Computed values

rVV10 gives a sheet of HfSnS4 in C2/c (1 layer) a calculated minimum direct energy gap of 1.141 eV.
HISS+SOC gives Mg2Cd3S5 in #44 a calculated minimum direct energy gap of 3.219 eV.
optPBE-vdW gives LuHOSe in #11 a calculated minimum direct energy gap of 2.816 eV.
TASK gives LiRhS2(10-10) surface in #164 (6.2-Å-thick slab) a calculated minimum direct energy gap of 0.612 eV.
HSE06@PBE gives PbCdSe2(10-10) surface in #186 (11.0-Å-thick slab) a calculated minimum direct energy gap of 1.988 eV.
HSE06 predicts that Ti3In2Se6(010) surface in #12 (5.3-Å-thick slab) has a calculated minimum direct energy gap of 0.934 eV.
BEEF-vdW predicts that Cd5S2Se3(100) surface in #44 (6.3-Å-thick slab) has a calculated minimum direct energy gap of 1.574 eV.
HSE06 gives the (100) surface of TlGaSe2 in I4/mcm (15.9 Å film) a calculated minimum direct energy gap of 1.285 eV.